First-principles data

LDA predicts that a (100)-oriented film of HfO$_{2}$ (thickness ~9 Å, Zr replacing the outermost Hf atoms) has a ⟨d$_{NN}$⟩ of 2.047 Å, a vertical distance between the top and bottom atoms of 7.210 Å and a distance from a substituent to the closest unsubstituted atom of the slab of 2.005 Å.

PBE gives a (110)-oriented surface of Ti$_{3}$Co$_{2}$NiSi$_{3}$ [Amm2] (3.5 Å thick layer) a ⟨d$_{NN}$⟩ of 2.349 Å, a separation of the film's two opposite outermost atomic planes of 2.716 Å and a shortest interatomic distance d$_{min}$ of 2.260 Å.